Calculations on polar o-Hf0.5Zr0.5O2 co-doped on the cation sublattice with Mg (6.25%) and W (6.25%) (stress-free, one quasi-random Hf14Zr14Mg2W2O64 cell, uniform polarization reversal with the polar and spacer layers swapping roles) with LDA (remark: not checked against measurements) yield an energy of the polarization-reversed state with respect to the starting state, for a fixed dopant arrangement of 3.6 meV per formula unit and a spontaneous polarization Ps (half the switched charge along c) of 56.2 μC/cm².
With r2SCAN+rVV10, we obtain for polar orthorhombic (Pca21) HfO2 with Y on 6.25% of the cation sites and H on 3.12% of the anion sites (stress-free, one quasi-random Hf30Y2O62H2 cell, uniform polarization reversal with the polar and spacer layers swapping roles) (remark: not checked against measurements) an energy of the polarization-reversed state with respect to the starting state, for a fixed dopant arrangement of 24.9 meV per formula unit and a spontaneous polarization Ps (half the switched charge along c) of 51.0 μC/cm².
With LDA, we obtain for polar orthorhombic (Pca21) HfO2 with La on 6.25% of the cation sites and compensating vacancies on 1.56% of the O sites ((111) film at +1% biaxial strain, one quasi-random Hf30La2O63 cell, uniform polarization reversal with the polar and spacer layers swapping roles) (remark: not checked against measurements) an energy of the polarization-reversed state with respect to the starting state, for a fixed dopant arrangement of 26.4 meV per formula unit and a spontaneous polarization Ps (half the switched charge along c) of 45.8 μC/cm².
Calculations on substoichiometric polar Pca2_1 Hf0.5Zr0.5O2 with uncompensated oxygen vacancies occupying 1.56% of the O sublattice ((001) film at +2% biaxial strain, one quasi-random Hf16Zr16O63 cell, uniform polarization reversal through the tetragonal structure) with GGA-PBEsol (remark: not checked against measurements; the tetragonal structure is no minimum here, so the path may pass by others) yield an energy of the polarization-reversed state with respect to the starting state, for a fixed dopant arrangement of -0.4 meV per formula unit and a spontaneous polarization Ps (half the switched charge along c) of 48.4 μC/cm².
Calculations on wz-Al0.67Sc0.33N:Ca,Ti with 4.17% Ca and 4.17% Ti as percentages of all cation sites (stress-free, one quasi-random Al28Sc16Ti2Ca2N48 cell, uniform polarization reversal through the layered hexagonal structure) with GGA-PBEsol (remark: not checked against measurements) yield an energy of the polarization-reversed state with respect to the starting state, for a fixed dopant arrangement of 13.1 meV per formula unit and a spontaneous polarization Ps (half the switched charge along c) of 103.6 μC/cm².